r2SCAN meta-GGA predicts that NbCoMo4 in Cmm2 (+2.4% biaxial strain in the (001) plane) has a density of states N(E) averaged over approximately E_F ± 0.2 eV of 0.738 states/eV per atom, an energy difference ΔE with respect to the unstrained lattice of 19.74 meV per atom and a mean in-plane stress σ_∥ (positive = tensile) of 8.240 GPa.
r2SCAN meta-GGA predicts that CoBiS in Pmn21 (+1.5% biaxial strain in the (010) plane) has a density of states N(E) averaged over approximately E_F ± 0.2 eV of 0.246 states/eV per atom, an energy difference ΔE with respect to the unstrained lattice of 4.686 meV per atom and a mean in-plane stress σ_∥ (positive = tensile) of 2.740 GPa.
HSE06 hybrid DFT predicts that MoPt3 in I4/mmm has a density of states N(E) averaged over approximately E_F ± 0.2 eV of 0.535 states/eV per atom and a ⟨v_F⟩ of 5.891 10⁵ m/s.
WC predicts that YPdGe2 in R-3m, #166 has a density of states N(E) averaged over approximately E_F ± 0.2 eV of 0.369 states/eV per atom and a ⟨v_F⟩ of 5.715 10⁵ m/s.
r2SCAN-L gives NbMo in Fd-3m, #227 a density of states N(E) averaged over approximately E_F ± 0.2 eV of 0.672 states/eV per atom and a ⟨v_F⟩ of 7.354 10⁵ m/s.
HSE06 hybrid DFT gives cubic Laves phase TaCr2 a density of states N(E) averaged over approximately E_F ± 0.2 eV of 0.487 states/eV per atom.
r2SCAN meta-GGA predicts that NbZr2C in Cmcm, #63 has a density of states N(E) averaged over approximately E_F ± 0.2 eV of 0.806 states/eV per atom.
DFT (PBEsol) predicts that Fe2CoIr6 in P-31m, #162 (under biaxial strain of +4.5% in the (0001) plane, other dimensions fixed) has a density of states N(E) averaged over approximately E_F ± 0.2 eV of 1.073 states/eV per atom, a spin polarization near the Fermi level of -10.67 %, a maximum atom-resolved spin moment of 2.780 μB, an energy difference ΔE with respect to the unstrained lattice of 113.8 meV per atom and a mean in-plane stress σ_∥ (positive = tensile) of 27.09 GPa.
DFT-LDA gives BaLu3 in P4/mmm, #123 (keeping the BaLa3 lattice) a density of states N(E) averaged over approximately E_F ± 0.2 eV of 2.175 states/eV per atom and a ⟨v_F⟩ of 1.612 10⁵ m/s.
r2SCAN meta-GGA predicts that HfCo3Zn2 in P4/mmm (on the lattice of VCo3Zn2) has a density of states N(E) averaged over approximately E_F ± 0.2 eV of 0.440 states/eV per atom.
HSE06 hybrid DFT predicts that HfTaW in Imma has a density of states N(E) averaged over approximately E_F ± 0.2 eV of 1.065 states/eV per atom.
SCAN predicts that ordered RhCd0.5Hg1.5 in Cmmm, #65 (-1.5% uniaxial strain parallel to [010]) has a density of states N(E) averaged over approximately E_F ± 0.2 eV of 0.360 states/eV per atom.
HSEsol+SOC gives TaSiC2 in P6_3mc, #186 a density of states N(E) averaged over approximately E_F ± 0.2 eV of 0.278 states/eV per atom.
DFT-LDA predicts that MoNbPd4 in Pmmm, #47 has a density of states N(E) averaged over approximately E_F ± 0.2 eV of 0.653 states/eV per atom.
r2SCAN meta-GGA gives NiTa7 in P4/mmm a density of states N(E) averaged over approximately E_F ± 0.2 eV of 0.676 states/eV per atom.
optB86b-vdW gives Ag3AuSe2 in R32, #155 (+1% uniaxial strain parallel to [11-20]) a density of states N(E) averaged over approximately E_F ± 0.2 eV of 0.067 states/eV per atom.
vdW-DF2 gives V3S2 in I4/mmm, #139 (keeping the Ta3S2 lattice) a density of states N(E) averaged over approximately E_F ± 0.2 eV of 1.105 states/eV per atom.
HSEsol+SOC gives LaZn4Ag2 in I4/mmm, #139 a density of states N(E) averaged over approximately E_F ± 0.2 eV of 0.270 states/eV per atom.
DFT (PBEsol) gives La3Hg2 in I4/mmm a density of states N(E) averaged over approximately E_F ± 0.2 eV of 1.132 states/eV per atom, a modulus of rigidity (Hill average) of 19.41 GPa, a modulus of elasticity (Hill average) of 49.79 GPa, an elastic stiffness coefficient c11 of 54.58 GPa, an elastic stiffness coefficient c12 of 27.22 GPa and an elastic stiffness coefficient c13 of 31.91 GPa.
r2SCAN meta-GGA gives TiAu4Zn3 in P4/mmm, #123 a density of states N(E) averaged over approximately E_F ± 0.2 eV of 0.475 states/eV per atom.
WC predicts that NbRuCo2 in P4/mmm (+3% shear strain between [001] and [110]) has a density of states N(E) averaged over approximately E_F ± 0.2 eV of 1.046 states/eV per atom and a ⟨v_F⟩ of 3.280 10⁵ m/s.
AM05 gives ordered Sn0.5Ge0.25Si0.25 in Pmm2, #25 (under biaxial strain of -0.75% in the (001) plane) a density of states N(E) averaged over approximately E_F ± 0.2 eV of 0.063 states/eV per atom, an energy difference ΔE with respect to the unstrained lattice of 0.922 meV per atom and a mean in-plane stress σ_∥ (positive = tensile) of -0.709 GPa.
r2SCAN meta-GGA gives AlZrIn6 in P4/mmm (on the lattice of MgZrIn6) a density of states N(E) averaged over approximately E_F ± 0.2 eV of 0.351 states/eV per atom.
AM05+SOC gives CoPdAgIn in Pmmm, #47 (shear strain of +3% between the [001] and [010] directions) a density of states N(E) averaged over approximately E_F ± 0.2 eV of 1.081 states/eV per atom, a maximum atom-resolved spin moment of 1.380 μB and a maximum magnitude of the site-projected orbital moment of 0.144 μB.